Ba2ScBi2 in Ibam
functional: r2SCAN+rVV10
volume: 40 Å³/atom